DFT results

[HSE06] CuSnBi [P63mc], at 4 GPa (remark: doubtful: it relaxed to a cell whose proportions differ from the given one's by over 8%): softest optical mode frequency at q = 0 (negative if unstable) = 43.03 1/cm
[LDA] calcium scandium ruthenium oxide (Ca₂ScRuO₆) [#225] (remark: not the ground state; doubtful): volume per atom = 11.7 A^3/atom
[LDA] Hf₃S₂Se₃Te [#156], -2.4% biaxial strain in the (0001) plane, other dimensions held: density of states within about 0.2 eV of the Fermi energy = 0.196 states/eV per atom, E_strain = 13.08 meV per atom, average in-plane normal stress (+ tensile, − compressive) = -4.146 GPa
[PBEsol] rubidium lithium tin chloride (RbLiSnCl₆) [#149], at 4 GPa: calculated minimum direct energy gap = 2.893 eV